DFT results

Cd4AlGa3As4S4 (space group R3m)
functional: HSE06
calculated band gap Eg: 1.54 eV